First-principles data

[r²SCAN] Na3Pu3VS8 (R-3m): D(E_F) with spin-orbit interaction = 0.67 per eV per atom